DFT results

crystal & space group & case & functional & remark & result \\
\hline
NbSbO4 & Pna21 & - & an optimally tuned hybrid (PBE-based, with a spin-orbit correction) & - & excess of the minimum direct energy gap over E$_{g}$ as predicted by the optimally tuned hybrid 0.19 eV \\
MnBa$_{2}$F$_{7}$ & P2$_{1}$, #4 & - & r²SCAN+U & the magnetic order is undecided & maximum local magnetic moment 3.26 μB; magnetization 0.29 T; energy of the lowest non-ferromagnetic order relative to the ferromagnetic state 0.0 meV per magnetic atom \\
C$_{28}$H$_{2}$O$_{10}$N$_{28}$S$_{4}$ & P$\bar{1}$, #2 & - & G₀W₀@r²SCAN, before the exciton & - & theoretical G₀W₀ quasiparticle gap (excitonic effects neglected) 3.09 eV \\
Tb6CrSbTe & P-6 & - & DFT-r2SCAN & - & bulk modulus B 57 GPa \\
NbCrP3 & C2/m & - & r²SCAN+rVV10 & - & maximum local magnetic moment 1.84 μB; magnetization 0.00 T; absolute DOS spin polarization at E$_{F}$ 0.00 %; energy of the lowest non-ferromagnetic order relative to the ferromagnetic state -53 meV per magnetic atom \\
Be$_{4}$SiN$_{4}$ & Pmma, #51 & (010)-oriented surface & DFT-r2SCAN & - & surface energy σ 2.17 J/m2 \\
chalcopyrite-type zinc tin antimonide & - & (213)-oriented surface & r²SCAN+rVV10 & may be polar & surface energy σ 0.71 J/m2 \\
CaCo4O8 & F-43m & no spin & DFT-r2SCAN & - & atomic volume 10.6 A^3/atom \\